formula	symmetry	method	magnetic moment per atom [μB per atom]
orthorhombic HfInS₃Cl	Pmma, orthorhombic	r²SCAN+rVV10	0.00
trigonal CeK₂Br₆	P3̄1m, trigonal	r²SCAN+rVV10	0.00
hexagonal Ti₃PtN₂	P6₃/mmc, hexagonal	r²SCAN	0.00
NaBeF3	P21/c	r²SCAN+rVV10	0.00
rhombohedral indium(II) sulfide	R3m, rhombohedral	r²SCAN	0.00
trigonal Tl₂BaH₂	P3̄m1, trigonal	r²SCAN	0.00
hexagonal Co₃UB₂	P6/mmm, hexagonal	r²SCAN	0.27
SrAu2Si2	I4/mmm	GGA-PBEsol	0.00
rhombohedral calcium imide	R3m, rhombohedral	optB86b-vdW	0.00
NaTlBi2Se4	R-3m	r²SCAN	0.00
tetragonal KSi₂P₃	P4̄m2, tetragonal	r²SCAN	0.00
alpha-anhydrous cadmium sulfate	-	r²SCAN+rVV10	0.00